1. L12 Pt3Ag (Pm-3m), +1.6% uniaxial strain along [001]: HSEsol density of electronic states g(E) within roughly 0.2 eV on either side of the Fermi level 0.626 states/eV per atom, average Fermi velocity 5.642 10⁵ m/s, energy difference ΔE with respect to the unstrained lattice 1.931 meV/atom, uniaxial stress (+ tensile, − compressive) 2.353 GPa